Computed values

trigonal Hf$_{3}$N$_{6}$Ta$_{2}$W (P3m1)
functional: DFT-PBEsol
density of states N(E) averaged over approximately E$_{F}$ ± 0.4 eV: 0.324 states/eV per atom

monoclinic Pt$_{5}$Yb (Cm)
functional: DFT-r2SCAN
density of states N(E) averaged over approximately E$_{F}$ ± 0.4 eV: 0.882 states/eV per atom

orthorhombic As$_{2}$Mo$_{2}$P (Imm2), ordering with Imm2 symmetry, 10% of pairs unlike
functional: HISS
density of states N(E) averaged over approximately E$_{F}$ ± 0.4 eV: 0.197 states/eV per atom

hexagonal CCo$_{2}$Sc (P6$_{2}$22), at 7.5 GPa
functional: mBEEF
density of states N(E) averaged over approximately E$_{F}$ ± 0.4 eV: 0.763 states/eV per atom

UVC2 (Pnma), +2.25% uniaxial strain along [001]
functional: DFT-HSE06
density of states N(E) averaged over approximately E$_{F}$ ± 0.4 eV: 0.556 states/eV per atom

B2 iron rhodium
functional: DFT-PBEsol
density of states N(E) averaged over approximately E$_{F}$ ± 0.4 eV: 1.076 states/eV per atom
spin polarization near E$_{F}$: -64.43 %
largest local magnetic moment (spin contribution): 3.198 Bohr magnetons
experimental value: ordered moment = 3.1 μB (ordered, for Fe, ferromagnetic phase, approximate)

rhombohedral In$_{2}$O$_{4}$Sr$_{3}$Te$_{2}$ (R$\bar{3}$m), at 6 GPa
functional: HSE12
density of states N(E) averaged over approximately E$_{F}$ ± 0.4 eV: 0.223 states/eV per atom

trigonal C$_{4}$MoSiW$_{2}$ (P3m1), ordering with P3m1 symmetry, 40% of pairs unlike
functional: DFT-PBEsol
density of states N(E) averaged over approximately E$_{F}$ ± 0.4 eV: 0.548 states/eV per atom
total energy with respect to the P3m1 configuration with 20% unlike-atom pairs: -1.467 meV/atom

trigonal Ga$_{8}$N$_{3}$Sb$_{5}$ (P3m1)
functional: DFT-r2SCAN
density of states N(E) averaged over approximately E$_{F}$ ± 0.4 eV: 0.167 states/eV per atom

trigonal CuO$_{6}$Zn$_{5}$ (P3m1)
functional: BLYP
density of states N(E) averaged over approximately E$_{F}$ ± 0.4 eV: 0.329 states/eV per atom

MnNi2As (P4/mmm)
functional: AM05+SOC
density of states N(E) averaged over approximately E$_{F}$ ± 0.4 eV: 0.640 states/eV per atom
largest local magnetic moment (spin contribution): 2.872 Bohr magnetons
largest magnitude of the atomic orbital moment μ$_{L}$: 0.019 Bohr magnetons

Sc4CSeS2 (P-1), -1.2% biaxial strain in the (001) plane
functional: DFT-r2SCAN
density of states N(E) averaged over approximately E$_{F}$ ± 0.4 eV: 0.311 states/eV per atom
elastic strain energy: 3.473 meV/atom
avg. in-plane stress (+ = tension): -2.749 GPa